Computed values

Crystal	Space group	System	Functional	Remark	Result
gaseous RuBr4⁺	-	doublet, cation of: ruthenium tetrabromide	PBE0-D3(BJ)//ωB97X-D3(BJ)	-	electronic energy of the quartet relative to the doublet 0.22 eV
an isolated pair of neutral Al and Mo atoms	-	lowest electronic state found, spin-unrestricted	scalar-relativistic MP2	unlike r2SCAN's	number of excess majority-spin electrons at a distance of 0.7 Å 3; number of excess majority-spin electrons at a distance of 1.2 Å 1
alpha-alumina	-	vacancy–H complex (V_Al–H_i), charge -1, spin 1/2, about C1 symmetry, nucleus: O with 4 Al at 1.86 to 2.08 Å, 2.29 Å from the atom with the most spin	PBEsol on HSE06 geometries	-	¹⁷O Fermi contact term -22.6 MHz; ¹⁷O anisotropic HFCC A_aniso (A∥ = A_iso + 2A_aniso) -23.6 MHz; ¹⁷O quadrupole coupling constant 3.19 MHz; Voronoi atomic spin population ρ 0.145 electrons
amorphous InGaZnO_x (In/Ga/Zn molar ratio 4/2/3)	-	O atom (bonded to 2 In and 1 Zn; 2.96 Å from the defect) at interstitial H (charge +1; as a hydroxyl; nearest metals In at 2.7 Å, Ga at 2.7 Å, In at 2.8 Å, In at 2.8 Å and Ga at 3.2 Å)	r2SCAN	not checked against measurements; a learned potential made the glass; without the cell's charged background, about 0.2 eV higher per unit of positive charge; with the core hole its sign may differ	O 1s binding energy shift without final-state effects, relative to the O average in the defect-free film -0.03 eV; O 1s BE shift (initial state only, same atom, defective minus pristine) -0.13 eV
reduced-density amorphous InGaZnO4 (ρ = 4.75 g cm⁻³)	-	Ga atom (bonded to 4 O; 3.61 Å from the defect) at interstitial H (charge -1; as H on metal; nearest metals In at 1.8 Å, Ga at 2.8 Å, In at 3.1 Å, In at 3.1 Å and Zn at 3.2 Å)	HSE06 on r2SCAN geometries	such values missed their lab check; a learned potential made the glass; usually not the lowest form at this charge	⁷¹Ga QCC (C_Q) 4.5 MHz
α-quartz SiO2	P3221	S on O's site, charge 0, atom: Si with 3 O at 1.61 to 1.62 Å and 1 S at 2.08 Å, 2.1 Å from the defect	r2SCAN	-	ground-state Bader charge of Si 3.12 e; defect-induced change in the Bader charge on silicon -0.11 e
gas-phase dissociation Ga(MeCp)Me → Ga(MeCp) + CH3	-	-	r2SCAN-D4//ωB97X-D3(BJ)	not checked against measurements	bond strength (BDE, 0 K) 0.30 eV
rutile cell of 8 TiO2 formula units in which 1 Dy and 1 Ta occupy Ti sites	-	lowest-energy arrangement identified, zero stress, space group Cm (No. 8)	r2SCAN+rVV10	not checked against measurements	Dy effective coordination number 6; maximum displacement d_max of Dy from its ideal site 0.01 Å; mean bond distance around Ta 1.980 Å; shortest Ta bond length 1.941 Å; Ta effective coordination number 5.9; maximum displacement d_max of Ta from its ideal site 0.09 Å